First-principles data

Q: What does PBE0 give for a complex of a missing hafnium atom and a missing oxygen atom in o-hafnium oxide (space group Pca2_1) (remark: the host may rearrange around v_Hf–v_O(+1); the host may rearrange around v_Hf(-1); v_Hf can rearrange into a lower defect)?
A: The E_bind (positive if bound) for v(Hf) (q = -1) + v(O) (q = +2) -> (v(Hf)-v(O)) (q = +1) is 1.79 eV.